Simulation summary

* Ga2Si2O7 [C2/c]: DD-r2SCANH with spin-orbit coupling calculated energy band gap 8.07 eV